According to r²SCAN, the H_{i}–Ti_{Al} complex in aluminium nitride (AlN) has a transition level ε(2+/0) measured from the VBM of 1.67 eV, a transition level ε(0/-) measured from the VBM of 3.84 eV and a transition level ε(-/2-) measured from the VBM of 5.02 eV.
At the HSE06 level, Li on Ga's site next to Si on Ga's site in wurtzite GaN [P63mc] shows a transition level ε(+/0) measured from the VBM of 0.22 eV, a transition level ε(+/0) measured down from the CBM of 2.98 eV, a transition level ε(0/-) measured from the VBM of 0.80 eV and a transition level ε(0/-) measured down from the CBM of 2.40 eV.
At the DD-RSH-CAM level, P on In's site in CuAu-ordered InGaP2 [P-4m2] shows a transition level ε(2+/+) measured from the VBM of 1.07 eV, a transition level ε(2+/+) measured down from the CBM of 0.76 eV, a transition level ε(+/0) measured from the VBM of 1.16 eV, a transition level ε(+/0) measured down from the CBM of 0.67 eV, a transition level ε(0/-) measured from the VBM of 1.77 eV and a transition level ε(0/-) measured down from the CBM of 0.06 eV.
At the r²SCAN+rVV10 with HSE06 band edges level, In on Cd's site in zinc-blende CdSe [F-43m] shows a transition level ε(+/0) measured from the VBM of 1.51 eV and a transition level ε(+/0) measured down from the CBM of 0.01 eV.